DFT results

| compound | case | functional | remark | calculated mean energy of the minority-spin in-gap impurity band above the valence band maximum [eV] | calculated lowest energy of the in-gap impurity band in the minority-spin channel with respect to the valence band edge [eV] | calculated top of the spin-down (minority) in-gap impurity band, referenced to the valence band top [eV] | occupancy of the minority-spin in-gap impurity band [%] | O-projected weight of the in-gap impurity band (minority spin) [%] | weight on the first coordination shell of O of the minority-spin impurity band (IB) within the bandgap [%] |
|---|---|---|---|---|---|---|---|---|---|
| oxygen-doped GaAlAs2 (P-4m2) with [O_As] = 1.4×10²¹ cm⁻³ (6.25% of that sublattice) | ordered alloy, periodic array of neutral dopants, at the undoped r2SCAN lattice, site symmetry mm2, no spin-orbit coupling | r2SCAN | not checked against measurements; another form is close in energy, and other methods may prefer it | 1.48 | 0.95 | 1.64 | 1 | 7 | 41 |